Formula & Space group & Case & Method & Result \\
\hline
HfMoNb4Ti2 & #160 & - & Eliashberg theory (on r²SCAN's linear response, with PBEsol's spin-orbit correction) & clean-limit coherence length 8 nm; electron–phonon coupling constant times mean square phonon energy (r2SCAN, including any spin–orbit correction) 362 meV²; logarithmic moment ω_log of the Eliashberg spectral function at the r2SCAN level, after any spin-orbit correction 13.6 meV \\
ReTi4Zr4 & #146 & spin-orbit: if heavy & Eliashberg theory (on r²SCAN's linear response, with PBEsol's spin-orbit correction) & clean-limit coherence length 21 nm; relative spread of the superconducting gap over the Fermi surface (r2SCAN, with any SOC correction) 19 %; electron–phonon coupling constant times mean square phonon energy (r2SCAN, including any spin–orbit correction) 241 meV² \\